compound, case, functional, remark, emission width at 0 K (electron capture at charge 0) [eV], emission width at 0 K (hole capture at charge -1) [eV]
4H-carborundum, "V(Si)–Al(Si) center, hexagonal and quasi-cubic Si sites, net spin 1 μB at charge 0 and 2 μB at charge -1, metastable configuration at charge 0", DD-r2SCAN, the same atoms are lower as another defect; may be a broken-symmetry spin state; the spin is unsure; the pair isn't bound at some charges; such values missed their lab check, 0.36, 0.28